{"formula": "GaAs(100)-(2×2), ending in As-S pairs", "case": "recoil ejection of Ga from the surface, kick along the outward normal to the Ga atom, which has 3 Ga-As and 1 Ga-S bonds to the surface and lies 1.50 Å below the highest atom, 1.28 nm² cell at 0 K, one trajectory after a recoil of 9.38 eV", "xc": "r2SCAN molecular dynamics", "magnetic moment within the Ga's atomic spheres (at 94.31 fs) [μB]": 0.01, "magnetic moment within the Ga's atomic spheres (at 111.55 fs) [μB]": 0.01, "magnetic moment within the Ga's atomic spheres (at 130.16 fs) [μB]": 0.00, "magnetic moment within the Ga's atomic spheres (at 150.33 fs) [μB]": 0.00, "magnetic moment within the Ga's atomic spheres (at 172.22 fs) [μB]": 0.08, "magnetic moment within the Ga's atomic spheres (at 195.6 fs) [μB]": 0.13}